an O vacancy with added H near the interface of amorphous ZrO2 on amorphous Al2O3, 5.4 Å into the amorphous ZrO2 from interface 1 | TASK (remark: one site in one model; the glass itself may hold the carrier; includes a wider rearrangement of the stack; its depth differs with its charge; the same calculation in HSE06 missed its lab check) | (+1/-1) charge transition level above the VBM of amorphous ZrO2 3.96 eV